DFT results

Task: estimate the GGA-PBE result for Ti4AlC2Sb (P-6m2).
Answer: near-Fermi-level density of states (DOS, window half-width ≈ 0.2 eV) 0.417 states/eV per atom

Q: What does GGA-PBE give for PdNi3 (Cmmm, #65)?
A: The near-Fermi-level density of states (DOS, window half-width ≈ 0.2 eV) is 1.460 states/eV per atom, the avg. Fermi velocity vF is 2.817 10⁵ m/s, the spin polarization P close to the Fermi level is -66.69 % and the maximum spin magnetic moment on a single atom is 0.675 Bohr magnetons.

Q: What does GGA-PBEsol give for Hg2Au2O5 (P-3m1)?
A: The near-Fermi-level density of states (DOS, window half-width ≈ 0.2 eV) is 0.429 states/eV per atom.

Q: What does DFT-LDA give for TaMo5 (P2/m)?
A: The near-Fermi-level density of states (DOS, window half-width ≈ 0.2 eV) is 0.512 states/eV per atom.

Q: What does r²SCAN give for AuCu3-type Pb3La (remark: doubtful)?
A: The near-Fermi-level density of states (DOS, window half-width ≈ 0.2 eV) is 0.581 states/eV per atom and the avg. Fermi velocity vF is 5.752 10⁵ m/s.

Q: What does GGA-PBE give for Cu6SnSb (Pmm2)?
A: The near-Fermi-level density of states (DOS, window half-width ≈ 0.2 eV) is 0.222 states/eV per atom.

Q: What does r²SCAN give for A15 V3Si (+1% biaxial strain parallel to (111), zero out-of-plane strain)?
A: The near-Fermi-level density of states (DOS, window half-width ≈ 0.2 eV) is 1.440 states/eV per atom, the strain energy is 3.483 meV atom⁻¹ and the mean biaxial stress (tension positive) is 4.295 GPa.

Task: estimate the r2SCAN+rVV10 result for RePtS4 (P2/m, #10) (4 GPa).
Answer: near-Fermi-level density of states (DOS, window half-width ≈ 0.2 eV) 0.489 states/eV per atom

Task: estimate the GGA-PBE result for Nb2TaC3 (P-3m1, #164).
Answer: near-Fermi-level density of states (DOS, window half-width ≈ 0.2 eV) 0.343 states/eV per atom

Task: estimate the r²SCAN result for NbP2 (I4/mmm, #139).
Answer: near-Fermi-level density of states (DOS, window half-width ≈ 0.2 eV) 0.385 states/eV per atom, avg. Fermi velocity vF 8.656 10⁵ m/s, Voigt–Reuss–Hill shear modulus 106.5 GPa, Young's modulus E in the Hill approximation 264.1 GPa, c11 320.3 GPa and c12 87.45 GPa

Task: estimate the r²SCAN result for SnCdSeTe (P4/nmm) (remark: doubtful).
Answer: near-Fermi-level density of states (DOS, window half-width ≈ 0.2 eV) 0.128 states/eV per atom

Q: What does GGA-PBEsol give for TiWNi2 (P4/mmm)?
A: The near-Fermi-level density of states (DOS, window half-width ≈ 0.2 eV) is 0.946 states/eV per atom, the avg. Fermi velocity vF is 2.941 10⁵ m/s, the spin polarization P close to the Fermi level is 0.21 % and the maximum spin magnetic moment on a single atom is 0.147 Bohr magnetons.

Task: estimate the vdW-DF-cx result for Li4CaCdSn2 (R-3m).
Answer: near-Fermi-level density of states (DOS, window half-width ≈ 0.2 eV) 0.262 states/eV per atom

Q: What does BLYP give for PtGe (P213, #198)?
A: The near-Fermi-level density of states (DOS, window half-width ≈ 0.2 eV) is 0.306 states/eV per atom.

Task: estimate the DFT-LDA result for ordered Si2.5Ge0.5C2 (R3m, #160) (remark: doubtful: this method may have relaxed the cell to another structure than the given one).
Answer: near-Fermi-level density of states (DOS, window half-width ≈ 0.2 eV) 0.203 states/eV per atom

Q: What does DFT-LDA give for NiCoHfSi2 (I-4m2, #119)?
A: The near-Fermi-level density of states (DOS, window half-width ≈ 0.2 eV) is 0.790 states/eV per atom and the maximum spin magnetic moment on a single atom is 0.000 Bohr magnetons.

Task: estimate the WC result for rock-salt SnAs.
Answer: near-Fermi-level density of states (DOS, window half-width ≈ 0.2 eV) 0.343 states/eV per atom and avg. Fermi velocity vF 14.07 10⁵ m/s

Task: estimate the GGA-PBEsol result for NbTi2ZrHfN5 (Imm2, #44) (-1% [010] uniaxial strain).
Answer: near-Fermi-level density of states (DOS, window half-width ≈ 0.2 eV) 0.403 states/eV per atom, strain energy 2.140 meV atom⁻¹ and uniaxial stress (tension positive) -6.226 GPa

Task: estimate the rev-vdW-DF2 result for ZnSiN2 (P-6m2, #187).
Answer: near-Fermi-level density of states (DOS, window half-width ≈ 0.2 eV) 0.385 states/eV per atom

Task: estimate the GGA-PBEsol result for ordered Zn0.5Cd0.5O (P4/mmm, #123) (+2.4% biaxial strain parallel to (100)).
Answer: near-Fermi-level density of states (DOS, window half-width ≈ 0.2 eV) 0.100 states/eV per atom, strain energy 9.316 meV atom⁻¹ and mean biaxial stress (tension positive) 5.358 GPa

Q: What does r²SCAN give for Sn (Ia-3)?
A: The near-Fermi-level density of states (DOS, window half-width ≈ 0.2 eV) is 0.258 states/eV per atom and the energy relative to the diamond cubic phase is 97.86 meV atom⁻¹.

Q: What does GGA-PBE give for TiAl3-type Ga3Ta (9 GPa)?
A: The near-Fermi-level density of states (DOS, window half-width ≈ 0.2 eV) is 0.174 states/eV per atom and the out-of-plane (c-axis) ρλ product is 33.54 10⁻¹⁶ Ω m².

Task: estimate the GGA-PBEsol result for V2H (C2/m, #12) (+1% biaxial strain parallel to (001)).
Answer: near-Fermi-level density of states (DOS, window half-width ≈ 0.2 eV) 0.692 states/eV per atom, avg. Fermi velocity vF 3.504 10⁵ m/s, strain energy 1.624 meV atom⁻¹ and mean biaxial stress (tension positive) 2.870 GPa

Task: estimate the GGA-PBEsol result for VSi2 (P6422, #181) (at the lattice parameters of NbSi2).
Answer: near-Fermi-level density of states (DOS, window half-width ≈ 0.2 eV) 0.627 states/eV per atom

Q: What does r²SCAN give for PdIr (R-3m) (+2.4% biaxial strain in the (0001) plane) (remark: doubtful: the average over energy may be far from the value at the Fermi level itself, and can even change the other way)?
A: The near-Fermi-level density of states (DOS, window half-width ≈ 0.2 eV) is 1.159 states/eV per atom.

Q: What does r²SCAN give for InSbNAs (P3m1, #156) (at the lattice parameters of InGaNAs)?
A: The near-Fermi-level density of states (DOS, window half-width ≈ 0.2 eV) is 0.271 states/eV per atom.

Q: What does r²SCAN give for L12 Ni3Si (remark: doubtful)?
A: The near-Fermi-level density of states (DOS, window half-width ≈ 0.2 eV) is 0.421 states/eV per atom.

Q: What does GGA-PBEsol give for SnNiCu2 (Cmcm, #63) (+0.5% biaxial strain parallel to (001))?
A: The near-Fermi-level density of states (DOS, window half-width ≈ 0.2 eV) is 0.463 states/eV per atom.

Q: What does revPBE give for CuNaRbBr4 (I-4m2, #119)?
A: The near-Fermi-level density of states (DOS, window half-width ≈ 0.2 eV) is 0.455 states/eV per atom.

Task: estimate the GGA-PBE result for W2Mo3 (C2/m) (-1% uniaxial strain along [001]).
Answer: near-Fermi-level density of states (DOS, window half-width ≈ 0.2 eV) 0.576 states/eV per atom, strain energy 1.587 meV atom⁻¹ and uniaxial stress (tension positive) -3.316 GPa

Task: estimate the GGA-PBE result for Co2Fe (I4/mmm, #139).
Answer: near-Fermi-level density of states (DOS, window half-width ≈ 0.2 eV) 0.740 states/eV per atom, avg. Fermi velocity vF 3.924 10⁵ m/s, spin polarization P close to the Fermi level -49.45 % and maximum spin magnetic moment on a single atom 2.524 Bohr magnetons

Task: estimate the r²SCAN result for PtAuNi2Si2 (P3m1).
Answer: near-Fermi-level density of states (DOS, window half-width ≈ 0.2 eV) 0.368 states/eV per atom